Computed values

At the LDA level, V3Mo2 [R-3m] (remark: without LO-TO splitting) shows a highest Γ-point phonon frequency of 282 1/cm.
According to HSE06, hexagonal CdSe (+2% isotropic strain within the (101̄0) plane) (remark: without LO-TO splitting) has a highest Γ-point phonon frequency of 175 1/cm.
Experimentally, GaN (P63mc) has a band gap of 3.39 eV (300 K). At the HSE06 level, wurtzite GaN shows a computed Eg of 3.20 eV.
At the LDA level, Be₃Hg₂ZnS₆ [P3m1, trigonal] (remark: doubtful: the gap is so narrow that the bands may be inverted) shows an effective mass of electrons of 0.17 m_e.
According to r2SCAN, Ti₂MoB₆ [P6/mmm, hexagonal] has a heat of formation of -0.87 eV/atom.
At the AM05 level, AgAlS2 [P3m1] shows a heat of formation of -0.65 eV/atom.
According to r2SCAN, Al₂SSe₂ [Cc, monoclinic] ((010) plane strained biaxially by +2%, remaining dimensions unchanged) has a mean nearest-neighbor separation of 2.290 Å, a shortest Se nearest-neighbour distance of 2.436 Å and a maximum first-shell Se–neighbour separation r_max of 2.458 Å.
At the PBEsol level, PtSb2 [Fm-3m] shows a D(E) averaged from about 0.2 eV below to about 0.2 eV above EF of 0.331 states/eV per atom, a Drude ħω_p (rms average over x, y and z) of 4.993 eV and a directionally averaged resistivity–mean free path product of 17.20 10⁻¹⁶ Ω m².
At the SevenNet-l3i5 (machine-learned potential) level, BaGe₂O₃ [Imma, orthorhombic] shows a heat of formation of -1.86 eV/atom.
According to r2SCAN+D3(BJ), ZnI₂ [P3̄m1, trigonal] (in the ZnAt₂ lattice) has a lowest q = 0 optical phonon frequency ν_opt (minus sign if imaginary) of 45.67 1/cm.
According to PBEsol, MoCu [Pmma, orthorhombic] (remark: without LO-TO splitting) has a highest Γ-point phonon frequency of 258 1/cm.
At the r2SCAN level, hcp Au [P63/mmc] (-0.5% uniaxial strain along [11-20]) (remark: without LO-TO splitting) shows a highest Γ-point phonon frequency of 134 1/cm.
At the PBEsol level, Cs₂SnCl₂I₂ [I4/mmm, tetragonal] (-0.8% isotropic strain within the (100) plane) shows an E(ε) − E(0) of 0.678 meV/atom and a direction-averaged in-plane stress σip (positive for tension) of -0.298 GPa.
According to r2SCAN+rVV10, half-Heusler MgPtSb [F-43m] has a D(E) averaged from about 0.4 eV below to about 0.4 eV above EF of 0.408 states/eV per atom.
According to vdW-DF3-opt2, Nb₂W₅ [R3̄m, rhombohedral] (+0.5% isotropic strain within the (0001) plane) has a D(E) averaged from about 0.2 eV below to about 0.2 eV above EF of 0.401 states/eV per atom, an E(ε) − E(0) of 0.758 meV/atom and a direction-averaged in-plane stress σip (positive for tension) of 2.083 GPa.
At the MACE-MPA-0 (machine-learned potential) level, TaSi₂C₃ [P6₃mc, hexagonal] shows a heat of formation of -0.05 eV/atom.
At the mBEEF level, Ag₂AlBSe₄ [I4̄, tetragonal] shows a mean atomic volume of 22.0 A^3/atom.
At the HSE06 level, IrRhZnGa [F4̄3m, cubic] ((110) plane strained biaxially by +3%, remaining dimensions unchanged) shows a computed Eg of 0.00 eV.
At the r2SCAN level, Ni₂SnSb [R3̄m, rhombohedral] (remark: doubtful: it relaxed to a cell whose proportions differ from the given one's by over 8%) shows a lowest q = 0 optical phonon frequency ν_opt (minus sign if imaginary) of 120.1 1/cm.
At the HSE06 level, BaMgCu [P6̄m2, hexagonal] shows a mean atomic volume of 31.8 A^3/atom.
At the mTASK level, KTl₂AlF₆ [Fm3̄m, cubic] shows an effective mass of electrons of 0.64 m_e.
According to LDA, AlGaAsSb [Cc] has a hole eff. mass (directional harmonic avg.) of 0.139 m_e, an arithmetic mean of the Voigt and Reuss shear moduli of 38.09 GPa, a Young's modulus E in the Hill approximation of 95.43 GPa, a Γ-point frequency of the computational cell's topmost phonon branch of 350.1 1/cm, an alloy formation enthalpy from the I4̄2d parent compounds Al₂AsSb and Ga₂AsSb of 3.522 meV/atom and a Voigt-Reuss-Hill Poisson ratio ν_VRH of 0.253.
According to PBEsol, Rb₄HCl₂Br [P2/m, monoclinic] (-0.5% [100] uniaxial strain) (remark: without LO-TO splitting) has a highest Γ-point phonon frequency of 435 1/cm.
At the PBEsol level, Ga3Al2AsSb4 [R3m] (-2.4% uniaxial strain along [0001]) (remark: without LO-TO splitting) shows a highest Γ-point phonon frequency of 335 1/cm.
According to r2SCAN, Sc2CuAgSn2S6 [Cm] has a lowest q = 0 optical phonon frequency ν_opt (minus sign if imaginary) of 25.31 1/cm, a ⟨ε∞⟩ of 9.649 and an isotropically averaged refractive index n(λ → ∞) of 3.106.
According to PET-OMAD-S (machine-learned potential), Ti₄Pt₄PbSi₃ [I4̄2m, tetragonal] has a heat of formation of -0.85 eV/atom.
According to PBEsol+DMFT, VFeF6 [R-3] (-2% biaxial strain in the (0001) plane) has a largest long-lived d-shell local moment in the paramagnetic state of 4.860 μB and a largest unscreened (instantaneous) d-shell local moment of 4.873 μB.
According to HSE06, CoAs₂O₆ [P3̄1m, trigonal] (remark: not the ground state) has a mean atomic volume of 9.9 A^3/atom.
According to HSE06, Na₃HgF₆ [R3, rhombohedral] (under 4 GPa) (remark: doubtful: the average over energy may be far from the value at the Fermi level itself, and can even change the other way) has a D(E) averaged from about 0.2 eV below to about 0.2 eV above EF of 0.904 states/eV per atom.
Experiment gives CdO (Fm-3m) a smallest direct gap of 2.29 eV (polycrystal, optical, degenerate n-type, annealed at 1000 C, Burstein shifted, photocurrent spectroscopy). According to HSE06, CdO [Fm3̄m, cubic] ((110) plane strained biaxially by -2.25%, remaining dimensions unchanged) has a computed minimum direct energy gap of 2.502 eV, an E(ε) − E(0) of 14.29 meV/atom and a direction-averaged in-plane stress σip (positive for tension) of -8.233 GPa.
At the r2SCAN+rVV10 level, NaCd2GaSe3S [Cm] shows a computed minimum direct energy gap of 1.687 eV.
According to PET-OMAD-S (machine-learned potential), Nb₆PdPt [Pm3̄, cubic] has a mean atomic volume of 16.9 A^3/atom.